Calculated properties

* Hf₆Zr₃O (Cmc2₁, no. 36): r2SCAN meta-GGA N(EF) including spin-orbit coupling 0.52 per eV per atom, cohesive energy with SOC 6.17 eV per atom
* Ca2Pd4Ga3Al (P-4m2): r2SCAN meta-GGA bulk modulus K 96 GPa
* RaEu₂PdO₅ (P4/mbm, no. 127): r2SCAN meta-GGA effective hole mass parallel to the ab plane 8.7 m₀, c-axis hole mass mh,c 4.7 m₀
* SrPtSi₂ (Cmcm, no. 63): r2SCAN meta-GGA EFG Vzz (Sr) 2.68 ×10²¹ V/m², asymmetry parameter η of the Sr EFG tensor 0.18, magnitude of CQ(Sr) 19.8 MHz, highest-frequency Sr NQR line 3.29 MHz
* Sr2Pd12Si7 (P-6): r2SCAN meta-GGA strontium 4d density of states at the Fermi energy per eV per strontium atom 0.61, palladium 4d density of states at the Fermi energy per eV per palladium atom 0.28, silicon 3p density of states at the Fermi energy per eV per silicon atom 0.50
* C₁₄H₁₁N₃S₂ (P-1, no. 2): r2SCAN+rVV10 computed min. direct gap 1.25 eV
* PbGa₂UBr₈ (P2/m, no. 10): r2SCAN+U U local moment 1.98 Bohr magnetons
* La3Ir2In4 (P-6), 193Ir Mössbauer spectrum: r2SCAN meta-GGA average Mössbauer isomer shift (IS) referenced to iridium metal 0.99 mm/s
* Fe5Rh4Pt (P4/mmm): r2SCAN meta-GGA mean atomic volume 13.5 Å³ per atom
* Cs₂SiTeSeS (C2/m, no. 12): r2SCAN+rVV10 computed smallest direct gap including spin–orbit coupling (SOC) 2.52 eV
* Na₅InCl₆ (C2/m, no. 12): r2SCAN+rVV10 mean atomic volume 23.5 Å³ per atom
* RbAg₂PO₄ (I-42m, no. 121): r2SCAN meta-GGA valence-band separation Ev1 − Ev2 0.69 eV